* gaseous Y(NCO)3, name: tris(isocyanato)yttrium: PBE0-D3(BJ)//ωB97X-D3(BJ) (remark: not checked against measurements) IP_vert 10.08 eV, first adiabatic ionization energy 9.90 eV, vertical EA 1.54 eV, adiabatic electron affinity 1.68 eV, anion vertical detachment energy 1.98 eV